Calculated properties

r²SCAN predicts that the Cu_Ir-N_i pair in iridium in Fm3̄m (periodic simulation cell of 108 sites) (remark: not checked against measurements; only an order of magnitude, with no vibrational entropy) has a common logarithm of the equilibrium pair formation constant at 100 °C (pairs over the product of unbound solutes, each normalised per host atom, at infinite dilution) of 4.1 and a common logarithm of the equilibrium pair formation constant at 400 °C (pairs over the product of unbound solutes, each normalised per host atom, at infinite dilution) of 2.6. HSE predicts that an interstitial Cu atom next to a S-on-O substitution in monoclinic hafnium(IV) oxide in P2₁/c (charge +2, spin 1/2, on the O site with 3 Hf at a mean 2.08 Å, about C1 symmetry, nucleus: Hf with 7 O at 2.06 to 2.21 Å and 1 Cu at 2.61 Å, 2.61 Å from the atom with the most spin) has a site spin magnetisation (Voronoi-cell integration) of -0.005 electrons and a Nd↑ − Nd↓ in the atom's PAW sphere of -0.004 electrons. r2SCAN+rVV10 with HSE06 band edges gives Sc on Mo's site in 2H-MoSe2 in P63/mmc (in the growth that favours it most, with chemical potentials relative to the elements of -4.95 eV for Sc and -2.27 eV for Mo) (remark: not checked against measurements) a defect formation energy of the 0 charge state for EF at the valence band edge of 2.48 eV, a defect formation energy of the -1 charge state for EF at the valence band edge of 2.82 eV, a defect formation energy of the -2 charge state for EF at the valence band edge of 3.62 eV, a defect formation energy of the -3 charge state for EF at the valence band edge of 4.92 eV and a defect formation enthalpy with the Fermi energy at midgap of 2.12 eV. DD-PBE0 on HSE06 geometries predicts that Cl on O's site in cubic Y2O3 in Ia-3 (charge 0, spin 1/2, about C1 symmetry, nucleus: Y with 6 O at 2.24 to 2.38 Å, 3.65 Å from the atom with the most spin) (remark: hardly checked against measurements for such a metal; the orbital term is left out, and may be large; the isotropic part lacks core polarization) has an A_iso(⁸⁹Y) of -16.0 MHz and a ⁸⁹Y uniaxial hyperfine constant (A∥ − a_iso)/2 of -2.53 MHz. PBEsol on r2SCAN+rVV10 geometries predicts that perovskite-phase BaTiO₃ with 1 yttrium substituted for titanium and 1 hydrogen interstitial for every 8 formula units (lowest-energy config. found, stress = 0, SG P1, pseudocubic a ≤ b ≤ c) (remark: not checked against measurements) has an average Born effective charge of Y along the a axis of 4.80 e, a mean Born effective charge Z*bb of Y of 4.99 e, an average Born effective charge of Y along the c axis of 4.93 e, an average Born effective charge of O along the a axis of -2.85 e, a mean Born effective charge Z*bb of O of -2.80 e and an average Born effective charge of O along the c axis of -2.67 e. RPBE gives Co_Al at the Σ5 (310)[001] STGB of CsCl-type IrAl (areal solute density 1/0.85 nm⁻²) (remark: not checked against measurements) a free-surface minus interface segregation energy per solute atom (Rice-Wang, negative = embrittling), with the most stable site on either fracture surface of 0.48 eV. r²SCAN predicts that boron nitride in P6₃mc (hexagonal wurtzite, shear plane (101̄0), shear direction [1̄21̄0], cell otherwise free to deform) has a strain energy at 1.4% shear strain of 1.5 meV/atom, a strain energy at 3.5% shear strain of 9.4 meV/atom, a strain energy at 7% shear strain of 37.4 meV/atom, a strain energy at 10.5% shear strain of 83.0 meV/atom, a strain energy at 14% shear strain of 144.5 meV/atom and a strain energy at 17.5% shear strain of 219.6 meV/atom. r2SCAN ΔSCF on r2SCAN+rVV10 geometries gives a W atom (in a molecule with no bond to the surface; bonded to 4 N) of intact adsorbed W(NtBu)2(NMe2)2 on β-Si₃N₄(0001) (6.0 NH₂/nm², 6.0 NH/nm²) (adsorption density 0.67 nm⁻²) (remark: its lab check passed, but had no case like this; its calibration, in a metal, may not carry over; less sure for a transition metal in a compound) a binding energy Eb of the tungsten 4f7/2 level with respect to the vacuum level of the surface without adsorbates (calibrated to one measured line) of 37.51 eV. r2SCAN+rVV10//rev-vdW-DF2 gives the reaction ScI3* + SiH3* → ScI2* + SiH3I* on Sc/Si-terminated ScSi(010) (axes c < a < b) (remark: the same calculation in rev-vdW-DF2 missed its lab check; the barrier may be too low, as DFT didn't follow the whole path; the path's real top is probably higher; only an estimate, as no saddle converged; the top lies below the separated reactants or products) an E_act vs. separately adsorbed reactants of 1.16 eV. ωB97M-V//ωB97X-D3(BJ) predicts that the reaction of WOF₄ with H₂O₂ to form WO(OOH)F₃ and HF in the gas phase (remark: this method missed its lab check on activation energies) has an activation enthalpy ΔH‡ at 298 K for the singlet pathway from isolated reactants of 26.0 kJ mol⁻¹. LDA + Landauer transport gives nickel at a Σ5 (001) twist grain boundary in face-centered cubic rhodium (taking the place of rhodium atoms, 1.38 solute atoms per square nanometre) (remark: the same calculation in r2SCAN missed its lab check on pure metals' clean boundaries; what a magnetic solute adds depends strongly on the functional; the functionals differ on the solute's moment; may not be converged; its magnetic state is unsure) an added area-specific resistance vs. the undoped boundary of 0.017 fΩ m², a RA product of 0.437 fΩ m², an average reflection probability R of 50.9 % and an area-normalized Landauer conductance of 1.164 ×10¹⁵ S/m². PBEsol + non-self-consistent spin-orbit coupling on rescaled r2SCAN geometries gives a free-standing [100] NW (diameter 0.59 nm) of zirconium disilicide in Cmcm (wire stoichiometry Zr₂Si₄, 6 atoms in the 1D unit cell, temperature 300 K, axial current flow) (remark: not checked against measurements; run without spin, though it may be magnetic) a conductance in the ballistic limit of 3.74 G₀, a ballistic Landauer conductance per cross-sectional area G/A of 1.08 ×10¹⁵ S/m², a ratio of ballistic conductance per cross-sectional area to that of the bulk of 3.19 and a ratio of electrical conductivity to that of the bulk for a common constant relaxation time of 1.44. HSE06 on r2SCAN geometries gives a Ga atom (bonded to 4 O; 3.89 Å from the defect) at interstitial H (charge -1; as H on metal; nearest metals Ga at 1.5 Å, Ga at 2.6 Å, Ga at 2.6 Å, In at 2.9 Å and Zn at 3.2 Å) in amorphous InGaZnO_x (In/Ga/Zn molar ratio 1/4/1) (remark: such values missed their lab check; a learned potential made the glass; usually not the lowest form at this charge; includes a lasting rearrangement of the glass) a NQCC C_Q for Ga-71 of -16.3 MHz. r2SCAN+rVV10//rev-vdW-DF2 gives the reaction SiH₃OCH(CH₃)₂* → CH₃CH(CH₃)O* + SiH₃* on Si/Ti-terminated C54-TiSi₂(131) (axes a < b < c) (remark: the same calculation in rev-vdW-DF2 missed its lab check; no saddle, as the path falls straight to the products) an Ea along the proposed path (from the adsorbed reactant) of 0.01 eV and a maximum energy along the proposed reaction path, relative to the gas-phase reactant of -2.01 eV. HSE gives a regular Si-Si bond with added NH near the interface of Si4O5N2 on Si(001) (within non-crystalline Si₄O₅N₂, 0.1 Å from interface no. 2) (remark: one site in one model; a lower state of another sort isn't counted; a lower structure may be missing; the passivant doesn't stay bonded at the defect; the defect moves or rebonds away from this site; not checked against measurements) a NH binding energy (positive = bound) vs. the free radical, charge state 0 before and after of 4.70 eV, a NH dissociation energy to the free NH radical, Fermi level at the valence-band edge of silicon of 4.70 eV, a NH binding energy vs. the free radical, positive when bound, EF at Si mid-gap of 4.70 eV and an Eb (>0 bound, free NH radical reference) with EF at the CBM of Si of 4.70 eV. PBEsol on HSE06 geometries gives a Zr-on-Al substitution next to a Mg-on-Al substitution in α-aluminum(III) oxide (charge -1, spin 1/2, about C1 symmetry, nucleus: Zr with 6 O at 1.97 to 2.21 Å, part of the defect and with the most spin) a site spin magnetisation (Voronoi-cell integration) of 0.662 electrons.